Calculated properties

- monoclinic O6Si2Ti (C2), +2.4% uniaxial strain along [010]: DFT-PBEsol computed band gap 4.33 eV
- HgZn4Te5 (R3m): DFT (LDA) hole mass (harmonic mean over directions) 0.177 m_e